formula	space group	method	remark	result
barium nickel arsenide (BaNi3As2)	C2/m, no. 12	r2SCAN meta-GGA	-	elastic tensor component C44 43.8 GPa; elastic tensor component C55 44.8 GPa; elastic tensor component C66 10.9 GPa; elastic tensor component C15 -11.5 GPa; elastic tensor component C25 8.8 GPa; elastic tensor component C35 13.2 GPa
ZrNbCu	P4/nmm	r2SCAN meta-GGA	-	elastic tensor component C11 197 GPa; elastic tensor component C12 96.4 GPa; elastic tensor component C13 106 GPa; elastic tensor component C33 216 GPa; elastic tensor component C44 44.2 GPa; elastic tensor component C66 52.5 GPa
C6H8CoO4	P2/c, no. 13	r2SCAN+rVV10	-	elastic tensor component C44 4.6 GPa; elastic tensor component C55 11.5 GPa; elastic tensor component C66 18.4 GPa; elastic tensor component C15 5.3 GPa; elastic tensor component C25 1.4 GPa; elastic tensor component C35 3.7 GPa
BaRu4Sb12	Im-3	r2SCAN meta-GGA	-	elastic tensor component C11 199 GPa; elastic tensor component C12 50.3 GPa; elastic tensor component C44 47.7 GPa
zircon-type ScVO4	I41/amd	r2SCAN meta-GGA	-	elastic tensor component C11 275 GPa; elastic tensor component C12 88.2 GPa; elastic tensor component C13 112 GPa; elastic tensor component C33 316 GPa; elastic tensor component C44 26.3 GPa; elastic tensor component C66 35.7 GPa
intermetallic Sc4In5Al2	P2/m, no. 10	r2SCAN meta-GGA	-	elastic tensor component C11 138 GPa; elastic tensor component C12 44.4 GPa; elastic tensor component C13 44.4 GPa; elastic tensor component C22 112 GPa; elastic tensor component C23 53.8 GPa; elastic tensor component C33 136 GPa
WP4O12	C2/c, no. 15	r2SCAN+U	-	elastic tensor component C44 15.8 GPa; elastic tensor component C55 12.8 GPa; elastic tensor component C66 77.1 GPa; elastic tensor component C15 13.7 GPa; elastic tensor component C25 2.2 GPa; elastic tensor component C35 -7.6 GPa
Ba2TaN3	C2/c	r2SCAN meta-GGA	-	elastic tensor component C46 -0.8 GPa
intermetallic HfTa6Mo2	C2/m, no. 12	r2SCAN meta-GGA	-	elastic tensor component C11 311 GPa; elastic tensor component C12 140 GPa; elastic tensor component C13 140 GPa; elastic tensor component C22 318 GPa; elastic tensor component C23 145 GPa; elastic tensor component C33 300 GPa
CaCrO4	I41/a	r2SCAN meta-GGA	-	elastic tensor component C11 148 GPa; elastic tensor component C12 64.3 GPa; elastic tensor component C13 61.3 GPa; elastic tensor component C33 128 GPa; elastic tensor component C44 41.3 GPa; elastic tensor component C66 44.0 GPa
YAg(SeO4)2	R-3, no. 148	r2SCAN meta-GGA	-	elastic tensor component C15 -0.3 GPa
scandium hafnium vanadium oxide (ScHfV2O6)	P1, no. 1	r2SCAN+U	-	elastic tensor component C11 309 GPa; elastic tensor component C12 150 GPa; elastic tensor component C13 134 GPa; elastic tensor component C22 300 GPa; elastic tensor component C23 136 GPa; elastic tensor component C33 265 GPa
BaB2Se4	Cc, no. 9	r2SCAN+rVV10	-	elastic tensor component C44 23.2 GPa; elastic tensor component C55 22.7 GPa; elastic tensor component C66 16.8 GPa; elastic tensor component C15 -9.7 GPa; elastic tensor component C25 -2.0 GPa; elastic tensor component C35 -23.6 GPa
Ag2Mn2AlS6	C2/m	r2SCAN meta-GGA	-	elastic tensor component C46 -1.4 GPa
intermetallic Fe2PtGa	F-43m, no. 216	r2SCAN meta-GGA	-	elastic tensor component C11 212 GPa; elastic tensor component C12 170 GPa; elastic tensor component C44 111 GPa
Ag2SiSe3	Cc, no. 9	r2SCAN+rVV10	-	elastic tensor component C44 29.5 GPa; elastic tensor component C55 9.5 GPa; elastic tensor component C66 14.3 GPa; elastic tensor component C15 4.4 GPa; elastic tensor component C25 -1.9 GPa; elastic tensor component C35 3.6 GPa
C8H24Br3N4O4Pd	C2	r2SCAN+rVV10	-	elastic tensor component C11 37.8 GPa; elastic tensor component C12 9.2 GPa; elastic tensor component C13 11.9 GPa; elastic tensor component C22 56.3 GPa; elastic tensor component C23 14.0 GPa; elastic tensor component C33 29.4 GPa
ScHfSn4	Amm2	r2SCAN meta-GGA	-	elastic tensor component C44 46.4 GPa; elastic tensor component C55 51.4 GPa; elastic tensor component C66 71.9 GPa
intermetallic YNi4Au	F-43m, no. 216	r2SCAN meta-GGA	-	elastic tensor component C11 244 GPa; elastic tensor component C12 118 GPa; elastic tensor component C44 75.9 GPa
indium oxybromide (InOBr)	Pmmn, no. 59	r2SCAN+rVV10	-	elastic tensor component C11 128 GPa; elastic tensor component C12 44.9 GPa; elastic tensor component C13 14.8 GPa; elastic tensor component C22 118 GPa; elastic tensor component C23 13.8 GPa; elastic tensor component C33 31.0 GPa
silver copper tantalum sulfide (AgCu2TaS4)	P-42m, no. 111	r2SCAN meta-GGA	-	elastic tensor component C11 86.6 GPa; elastic tensor component C12 13.9 GPa; elastic tensor component C13 11.8 GPa; elastic tensor component C33 68.4 GPa; elastic tensor component C44 11.4 GPa; elastic tensor component C66 18.9 GPa
WC-type chromium monocarbide	-	r2SCAN meta-GGA	-	elastic tensor component C11 616 GPa; elastic tensor component C12 189 GPa; elastic tensor component C13 208 GPa; elastic tensor component C33 849 GPa; elastic tensor component C44 297 GPa
manganese tin fluoride (MnSnF4)	C2, no. 5	r2SCAN+U+rVV10	elastically unstable	elastic tensor component C44 20.5 GPa; elastic tensor component C55 21.0 GPa; elastic tensor component C66 -2.0 GPa; elastic tensor component C15 -4.3 GPa; elastic tensor component C25 -7.0 GPa; elastic tensor component C35 -0.7 GPa
yttrium indium silicide (Y5InSi2)	I4/mcm, no. 140	r2SCAN meta-GGA	-	elastic tensor component C11 120 GPa; elastic tensor component C12 12.6 GPa; elastic tensor component C13 45.0 GPa; elastic tensor component C33 99.9 GPa; elastic tensor component C44 50.3 GPa; elastic tensor component C66 37.6 GPa
MgSb2O2(PO4)2	P1	r2SCAN meta-GGA	-	elastic tensor component C24 25.3 GPa; elastic tensor component C25 3.0 GPa; elastic tensor component C26 8.0 GPa; elastic tensor component C34 7.1 GPa; elastic tensor component C35 0.0 GPa; elastic tensor component C36 2.0 GPa
CsGd2Ag3Te5	Cmcm	r2SCAN+rVV10	-	elastic tensor component C44 20.5 GPa; elastic tensor component C55 18.4 GPa; elastic tensor component C66 17.9 GPa
Ca4As2Se	Fd-3m, no. 227	r2SCAN+rVV10	-	elastic tensor component C11 49.2 GPa; elastic tensor component C12 33.1 GPa; elastic tensor component C44 15.7 GPa
intermetallic Ti2V2Mo3	R-3m, no. 166	r2SCAN meta-GGA	-	elastic tensor component C11 268 GPa; elastic tensor component C12 141 GPa; elastic tensor component C13 141 GPa; elastic tensor component C33 222 GPa; elastic tensor component C44 80.5 GPa; elastic tensor component C14 -12.8 GPa
intermetallic Ba2RhPtBi4	Amm2, no. 38	r2SCAN+rVV10	-	elastic tensor component C44 22.8 GPa; elastic tensor component C55 19.5 GPa; elastic tensor component C66 22.6 GPa
intermetallic LaIr6Sn4	P-6m2, no. 187	r2SCAN meta-GGA	-	elastic tensor component C11 271 GPa; elastic tensor component C12 162 GPa; elastic tensor component C13 142 GPa; elastic tensor component C33 264 GPa; elastic tensor component C44 62.3 GPa
Ti8CN2	C2/m, no. 12	r2SCAN meta-GGA	-	elastic tensor component C46 -6.4 GPa
intermetallic V6CrNi	Cmmm, no. 65	r2SCAN meta-GGA	-	elastic tensor component C44 101 GPa; elastic tensor component C55 44.7 GPa; elastic tensor component C66 36.8 GPa